Si:Al ([Al] = 4×10¹³ cm⁻³, strain ε = +0.6%) was studied in VASP (PBEsol) (remark: the next with an even envelope), where its spacing to the next energy level equals 28.7 meV.

Within VASP (r2SCAN), Mg-doped GaP (2×10¹⁶ cm⁻³) under +0.6% strain (remark: the next with an even envelope) is found to have a spacing to the next energy level of 33.3 meV.

strained Si:Bi ([Bi] = 5×10¹⁶ cm⁻³, ε = −0.2%) was studied in effective-mass theory with HSE06 parameters and dopant level (remark: the next with an even envelope), where its spacing to the next energy level equals 18.9 meV.

Within VASP (r2SCAN), GaAs containing 1.2×10¹⁴ Ge atoms/cm³ and strained by +0.44% (remark: the next with an even envelope) is found to have a spacing to the next energy level of 17.9 meV.

strained InP:Cd with N_Cd = 1×10¹³ cm⁻³ and ε = +0.3% was studied in VASP (r2SCAN) (remark: the next with an even envelope), where its spacing to the next energy level equals 13.7 meV.

Within effective-mass theory with HSE06 parameters and dopant level, strained GaAs:Si with N_Si = 1×10¹³ cm⁻³ and ε = +0.3% (remark: the next with an even envelope) is found to have a spacing to the next energy level of 12.9 meV.

B-doped Si (1×10¹⁵ cm⁻³) at +0.35% strain was studied in VASP (PBEsol) (remark: the next with an even envelope), where its spacing to the next energy level equals 23.6 meV.

Within VASP (PBEsol), strained Si:Ga ([Ga] = 3×10¹⁶ cm⁻³, ε = +0.3%) (remark: the next with an even envelope) is found to have a spacing to the next energy level of 20.0 meV.